At the PBEsol ΔSCF on r2SCAN+rVV10 geometries level, a surface Zn atom (bonded to 4 O; 1.3 Å below the adsorbate-free surface's top heavy atom) beside intact adsorbed iPrOH on hydroxylated wurtzite ZnO(0001), with 5.6 bridging OH per nm² (coverage 0.92 per nm²) (remark: the slab has an unscreened polarization field; the slab's own field lowers the top's lines by roughly 0.2 eV against the substrate's; its calibration, in a metal, may not carry over; at best metastable, as a reacted form is lower; a bond of the surface opens) shows a core-level Zn 2p3/2 binding energy (from the vacuum level of the adsorbate-free surface, calibrated to one measured line) of 1024.66 eV.